Simulation summary

NiPtSiGe (space group P4mm) by PET-OMat-S (machine-learned potential) → formation energy referenced to the P4mm phases of PtNiSi2 and PtNiGe2 10.82 meV per atom